Crystal, Symmetry, Case, Theory, Magnetic moment of Ir at the transition state [Bohr magnetons], Relaxation volume at the saddle point [Å^3], Minimum Ir-Zr distance at the transition state [Å]
Zr, P63/mmc, "vacancy-mediated migration of iridium, on the Zr sublattice, in a pair with one Zr vacancy", DFT (r2SCAN), 0, -17.3, 2.58